Simulation summary

According to DFT (r2SCAN), GdOCl (P4/nmm, #129) (uniaxially strained by -1.5% along [001]) has a V/N of 17.3 Å^3/atom.